formula  symmetry  method  result
LuSc2InN  P4/mmm  GGA-PBEsol  elastic constant C33 239.3 GPa; elastic constant C44 79.83 GPa; Drude plasma energy (mean over directions) 3.060 eV; Drude plasma energy (in the basal plane) 3.037 eV; Drude plasma energy (along c) 3.106 eV; resistivity times mean free path, ρλ (mean over directions) 20.24 10⁻¹⁶ Ω m²
Al2Te4Se  I4/m  GGA-PBEsol  elastic constant C33 75.83 GPa; elastic constant C44 17.70 GPa; highest zone-centre vibration of the computed cell 332.5 cm⁻¹; energy of mixing from Al2Se5 and Al2Te5 in the I4/m structure 76.17 meV/atom; Poisson's ratio (Hill average) 0.173; longitudinal speed of sound in a polycrystal 3.125 km/s
MgHfSb  P4/nmm  HSE  elastic constant C33 165.0 GPa; elastic constant C44 38.13 GPa; Poisson's ratio (Hill average) 0.256; longitudinal speed of sound in a polycrystal 4.205 km/s; transverse speed of sound in a polycrystal 2.407 km/s; elastic Debye temperature 281.1 K
Ti4MgC2P  P-6m2  GGA-PBEsol  elastic constant C33 226.5 GPa; elastic constant C44 14.41 GPa; Poisson's ratio (Hill average) 0.352
BaCaSi4  P-3m1  GGA-PBEsol  elastic constant C33 69.79 GPa; elastic constant C44 48.64 GPa; Drude plasma energy (mean over directions) 3.720 eV; Drude plasma energy (in the basal plane) 4.096 eV; Drude plasma energy (along c) 2.822 eV; resistivity times mean free path, ρλ (mean over directions) 25.05 10⁻¹⁶ Ω m²
CaMgRh2N2  P4/mmm  HSE12s  elastic constant C33 731.2 GPa; elastic constant C44 38.13 GPa; Poisson's ratio (Hill average) 0.349; longitudinal speed of sound in a polycrystal 5.590 km/s; transverse speed of sound in a polycrystal 2.693 km/s; elastic Debye temperature 369.7 K
LaRu2GeSi  I4mm  GGA-PBEsol  elastic constant C33 183.5 GPa; elastic constant C44 69.10 GPa; Drude plasma energy (mean over directions) 4.215 eV; Drude plasma energy (in the basal plane) 3.339 eV; Drude plasma energy (along c) 5.567 eV; resistivity times mean free path, ρλ (mean over directions) 15.70 10⁻¹⁶ Ω m²
Cs4SSe  R-3m  GGA-PBEsol  elastic constant C33 21.30 GPa; elastic constant C44 6.89 GPa; Poisson's ratio (Hill average) 0.326; longitudinal speed of sound in a polycrystal 2.378 km/s; transverse speed of sound in a polycrystal 1.208 km/s; elastic Debye temperature 113.4 K
Sc3PdAl3Si2  P-62m  GGA-PBEsol  elastic constant C33 200.9 GPa; elastic constant C44 99.71 GPa; Poisson's ratio (Hill average) 0.231; longitudinal speed of sound in a polycrystal 7.187 km/s; transverse speed of sound in a polycrystal 4.250 km/s; elastic Debye temperature 547.5 K
Nb2IrCo3  R-3m  GGA-PBEsol  elastic constant C33 436.9 GPa; elastic constant C44 122.9 GPa; Poisson's ratio (Hill average) 0.295; longitudinal speed of sound in a polycrystal 6.179 km/s; transverse speed of sound in a polycrystal 3.329 km/s; elastic Debye temperature 469.2 K
SrLa2Se3  P-3m1  GGA-PBEsol  elastic constant C33 92.15 GPa; elastic constant C44 53.41 GPa; Drude plasma energy (mean over directions) 3.099 eV; Drude plasma energy (in the basal plane) 3.544 eV; Drude plasma energy (along c) 1.923 eV; resistivity times mean free path, ρλ (mean over directions) 26.31 10⁻¹⁶ Ω m²
Ra4AsP3H4  R3m  GGA-PBEsol  elastic constant C33 38.20 GPa; elastic constant C44 22.29 GPa; highest zone-centre vibration of the computed cell 2111 cm⁻¹; energy of mixing from RaAsH and RaPH in the R3m structure 1.936 meV/atom; Poisson's ratio (Hill average) 0.279; longitudinal speed of sound in a polycrystal 3.068 km/s
Zr2AuC  P63/mmc  GGA-PBEsol  elastic constant C33 237.7 GPa; elastic constant C44 49.85 GPa; Poisson's ratio (Hill average) 0.337; longitudinal speed of sound in a polycrystal 4.894 km/s; transverse speed of sound in a polycrystal 2.426 km/s; elastic Debye temperature 318.4 K
Mg4HgO5  I4/m  DFT-LDA  elastic constant C33 275.6 GPa; elastic constant C44 103.6 GPa; Poisson's ratio (Hill average) 0.255; longitudinal speed of sound in a polycrystal 6.834 km/s; transverse speed of sound in a polycrystal 3.920 km/s; elastic Debye temperature 596.8 K
InGa4PSb4  I-4  GGA-PBEsol  elastic constant C33 85.03 GPa; elastic constant C44 39.55 GPa; Poisson's ratio (Hill average) 0.258; Vickers hardness (empirical estimate) 4.752 GPa; longitudinal speed of sound in a polycrystal 4.191 km/s; transverse speed of sound in a polycrystal 2.394 km/s
TiVCSi  P-3m1  GGA-PBEsol  elastic constant C33 358.7 GPa; elastic constant C44 181.2 GPa; Poisson's ratio (Hill average) 0.218; longitudinal speed of sound in a polycrystal 8.800 km/s; transverse speed of sound in a polycrystal 5.282 km/s; elastic Debye temperature 764.5 K
Pd3Sn2S2  R-3m  GGA-PBEsol  elastic constant C33 170.9 GPa; elastic constant C44 27.93 GPa; Poisson's ratio (Hill average) 0.355; longitudinal speed of sound in a polycrystal 3.791 km/s; transverse speed of sound in a polycrystal 1.796 km/s; elastic Debye temperature 226.1 K
AlB4N5  I-4m2  GFN1-xTB (tight binding)  elastic constant C33 547.4 GPa; elastic constant C44 226.2 GPa; Poisson's ratio (Hill average) 0.201; Vickers hardness (empirical estimate) 33.59 GPa; longitudinal speed of sound in a polycrystal 13.27 km/s; transverse speed of sound in a polycrystal 8.121 km/s
Zr3MoCu2  P4/mmm  GGA-PBEsol  elastic constant C33 159.3 GPa; elastic constant C44 44.47 GPa; Drude plasma energy (mean over directions) 3.912 eV; Drude plasma energy (in the basal plane) 4.130 eV; Drude plasma energy (along c) 3.437 eV; resistivity times mean free path, ρλ (mean over directions) 11.59 10⁻¹⁶ Ω m²
CdTi4SnC2  P-6m2  GGA-PBEsol  elastic constant C33 252.3 GPa; elastic constant C44 72.94 GPa; Poisson's ratio (Hill average) 0.231; longitudinal speed of sound in a polycrystal 6.355 km/s; transverse speed of sound in a polycrystal 3.758 km/s; elastic Debye temperature 507.7 K
TaV3CN3  P4mm  GGA-PBEsol  elastic constant C33 542.1 GPa; elastic constant C44 124.6 GPa; Poisson's ratio (Hill average) 0.284; longitudinal speed of sound in a polycrystal 7.914 km/s; transverse speed of sound in a polycrystal 4.350 km/s; elastic Debye temperature 689.7 K
Ag4TiS4  I-42m  GGA-PBEsol  elastic constant C33 55.75 GPa; elastic constant C44 7.57 GPa; Poisson's ratio (Hill average) 0.381; longitudinal speed of sound in a polycrystal 3.779 km/s
LaCu2Ga3  P6/mmm  GGA-PBEsol  elastic constant C33 191.5 GPa; elastic constant C44 66.78 GPa; Drude plasma energy (mean over directions) 5.081 eV; Drude plasma energy (in the basal plane) 5.178 eV; Drude plasma energy (along c) 4.881 eV; resistivity times mean free path, ρλ (mean over directions) 14.33 10⁻¹⁶ Ω m²
Pd2Au2Zn  I4/mmm  HSE  elastic constant C33 171.4 GPa; elastic constant C44 67.65 GPa; Poisson's ratio (Hill average) 0.380; longitudinal speed of sound in a polycrystal 3.761 km/s; transverse speed of sound in a polycrystal 1.654 km/s; elastic Debye temperature 222.2 K